DFT results

With r2SCAN+D3(BJ), we obtain for the Mg3Sc4Cu(110) surface [P4/mmm] (6.9 Å thick film) a work function φ of 3.5 eV.
With PBEsol+D3, we obtain for Mg3Zn2CdSe3Te3 [Cm] a harmonic mean of the directional hole effective masses of 0.261 m0 and an enthalpy of mixing ΔH_mix from the R3m end members MgCdSeTe and MgZnSeTe of -2.135 meV/atom.
Calculations on the (100) surface of MnGe4Se5 [I4] (8.7 Å film) with SevenNet-l3i5 (machine-learned potential) yield a specific surface energy of 0.2 J/m^2.
Calculations on a neutral O interstitial in Ag3PSe4 [P-43n] (32-atom cell, from the pure elements) with DFT (r2SCAN) yield a defect formation enthalpy ΔH_f of 1.1 eV.
Calculations on In-site Ga in LaNi2In [Pmma] (sublattice concentration 1/8) with r2SCAN+SOC yield an electronic density of states near the Fermi level (within about 0.4 eV) of 0.650 states/eV per atom.
With M08-SO, we obtain for Au substituting for Mg in wolframite-type MgWO4 [P2/c] (1 in 4) (remark: doubtful) a total magnetic moment per cell of 0.250 μ_B and a maximum local spin moment of 0.177 μ_B.
With DFT-PBEsol, we obtain for Zn3Sb2 [P-1] a computed E_gap of 0.0 eV.
Calculations on CoPS [Pmn21] with r2SCAN+rVV10 yield a volume of 13 Å³ per atom.
Calculations on a slab model of the (001) surface of Y5InTe4 (thickness: approx. 9 Å, indexing: ordered cell, substitution: Ga for outermost In) with DFT-PBEsol yield a work function φ of 3.2 eV.
Calculations on a neutral P vacancy (site 2 of 6) in GaAl6P6As [R3m] (42-atom cell) with DFT (r2SCAN) yield an average nearest-neighbor outward relaxation at the defect site of -0.158 Å and a largest displacement of a host atom of 0.528 Å.
With DFT (r2SCAN), we obtain for the Zn4S3Te(11-20) surface [R3m] (7.8 Å thick film) a computed minimum direct band gap of 2.423 eV.
With DFT (LDA), we obtain for the WMo2Cr(110) surface [P4mm] (8.7 Å thick film) a work function φ of 4.9 eV.
Calculations on Al-site In (site 3 of 4) in Ga3Al4As2Sb5 [P1] (sublattice concentration 1/8) with DFT-PBEsol yield an energy of substitution of 0.3 eV.
Calculations on a neutral missing Cr atom in Tl2Cr2PbO8 [R-3m] (26-atom supercell, elemental reference states) with DFT (r2SCAN) (remark: doubtful) yield a defect formation enthalpy ΔH_f of 11.0 eV.
Calculations on a nanosheet of kaolinite H4Al2Si2O9 (1 ML) with HSE06+D3 yield a computed minimum direct band gap of 5.938 eV.
Calculations on Np4AsP3 [Im-3m] with DFT (r2SCAN) (remark: doubtful: the cell and its end members may not have kept one structure) yield an enthalpy of mixing ΔH_mix from the Pm-3m end members NpAs and NpP of 9.748 meV/atom.